At the HSE03 level, the (100) facet of RbLiZnO2 (No. 12) (14.3 Å film) shows a calculated band gap of 2.59 eV.
At the r²SCAN level, neutral interstitial oxygen in Hf8C4N3 (No. 12) (30-atom cell) shows a density of states within about 0.4 eV of the Fermi level of 0.226 states/eV per atom.
According to r²SCAN, Lu substituting for Ba (6-fold site) in palmierite-type Ba3Nb2O8 (R-3m) (1 in 12) has a lattice constant a of 6.056 Å, a lattice constant c of 20.97 Å, a mean distance from the doped site to its 6 nearest neighbours of 2.290 Å and a change in volume per atom of -1.997 %.
According to HSE, the (001) facet of TiNb5Mo6 (No. 71) (13.5 Å film) has a density of states within about 0.2 eV of the Fermi level of 0.781 states/eV per atom.
At the r²SCAN level, InCu7O4 (No. 12) (remark: doubtful) shows a formation energy of -0.51 eV/atom.
At the r²SCAN level, neutral interstitial carbon in RuPt4NiGe4 (No. 38) (30-atom cell) shows a largest shift of a host atom of 0.354 Å.
At the r²SCAN level, hafnium replacing titanium in TiTaSn4 (No. 140) (1 in 4) shows a lattice constant a of 6.962 Å, a lattice constant c of 11.30 Å, a mean distance from the doped site to its 10 nearest neighbours of 3.029 Å and a change in volume per atom of 1.188 %.
According to HSE, the (100) facet of lead disulfide (No. 58) (10.8 Å film) has an ionization energy of 4.81 eV.
At the rMS-RPBEl level, Cs2Rb2Na8AsP3 (Fmm2) (remark: doubtful: it includes the strain energy of another functional's geometry) shows an energy of mixing from CsRbNa4As2 and CsRbNa4P2 in the Pmm2 structure of -0.682 meV/atom.
According to HSE, Hf3RhPd2Al3 (No. 189) (remark: doubtful: it includes the strain energy of another functional's geometry) has a formation energy of -0.91 eV/atom.
According to LDA, the (110) facet of VMo (No. 221) (8.6 Å film) (remark: doubtful: it includes the strain energy of another functional's geometry) has a surface energy of 3.21 J/m2.
At the HISS+SOC level, a freestanding sheet of ordered InSe0.75S0.25 (remark: doubtful) shows an ionization energy of 6.86 eV.
According to HSE, the (10-10) facet of Hf2ZnC (No. 194) (5.6 Å film) has a calculated band gap of 0.00 eV.
At the r2SCAN+SOC level, the (10-10) facet of Nb2PtAl3 (No. 194) (13.5 Å film) (remark: doubtful: it includes the strain energy of another functional's geometry) shows a surface energy of 2.08 J/m2.
At the HSE level, a neutral Zn-on-Si antisite in BaZn2GeSi (I4mm) (25-atom cell) shows a density of states within about 0.4 eV of the Fermi level of 0.181 states/eV per atom.
According to evGW0@r2SCAN, a neutral S-on-Te antisite in ZrPtS3Te (P3m1) (24-atom cell) has a calculated widest gap near the Fermi level of 0.902 eV and a calculated gap between filled and empty levels of 0.902 eV.
At the r²SCAN level, Cu2In3 (P-3m1) shows a density of states within about 0.4 eV of the Fermi level of 0.332 states/eV per atom.
According to r2SCAN+rVV10, zinc replacing copper (site 4 of 4) in Co2PtCu4Al3 (No. 156) (1 in 12) has a density of states within about 0.4 eV of the Fermi level of 0.473 states/eV per atom, a spin polarisation near the Fermi level of -23.30 %, a net spin moment of the cell of 10.11 μB and a largest spin moment on one atom of 1.831 μB.
At the r2SCAN+D3(BJ) level, tin replacing silicon in K2NiF4-type calcium orthosilicate (1 in 9) shows a substitution energy of 4.86 eV.
According to GGA-PBEsol, WAlGe (No. 107) has a calculated band gap of 0.00 eV.
According to mTASK, the (11-20) facet of RuCoNi2 (No. 166) (7.6 Å film) (remark: doubtful) has a work function of 3.53 eV.
At the HSE level, a neutral Sr vacancy in Sr2RuCoSi2 (P-4m2) (24-atom cell) shows a density of states within about 0.4 eV of the Fermi level of 0.375 states/eV per atom.
At the MACE-MPA-0 (machine-learned potential) level, a neutral Ta-on-Zr antisite in Zr4TaN4 (I4/m) (36-atom cell, from the pure elements) shows a formation energy of 1.17 eV.
According to r2SCAN+D3(BJ)-ATM, a freestanding sheet of ZrPt4S5Se5 (No. 8) (1 layer) has a formation energy of -0.66 eV/atom.